Computed values

Q: What does GGA-PBEsol give for trigonal CuGeBi (P3m1)?
A: The formation energy is 0.2 eV per atom.

Task: estimate the GAM result for tetragonal AgAuAl₂ (P4mm) (remark: doubtful: it relaxed to a cell whose proportions differ from the given one's by over 8%).
Answer: density of states within about 0.4 eV of the Fermi level 0.258 states/eV per atom and energy of mixing from AuAl and AgAl in the P4/nmm structure -3.154 meV/atom

Q: What does rVV10 give for rhombohedral Al₅N₄ (R3̄m)?
A: The formation energy is -1.0 eV per atom.

Q: What does MACE-MPA-0 (machine-learned potential) give for tetragonal VAu (P4/nmm) (8 GPa)?
A: The lowest optical phonon at the zone centre (negative if imaginary) is 93.06 cm⁻¹.

Q: What does r²SCAN+rVV10 give for monoclinic In₂Ga₂TeSe₂S (Cm)?
A: The hole mass (harmonic mean over directions) is 0.348 m_e and the energy of mixing from In4TeSe2S and Ga4TeSe2S in the Cm structure is 12.68 meV/atom.

Task: estimate the r²SCAN+SOC result for LaAg4In (Cmmm).
Answer: volume 22 Å³ per atom

Task: estimate the r²SCAN result for rhombohedral ZnCd₃Te₃Se (R3m).
Answer: computed smallest direct gap 1.091 eV

Task: estimate the r²SCAN result for 4H-germanium carbide (P6₃mc).
Answer: computed band gap 2.4 eV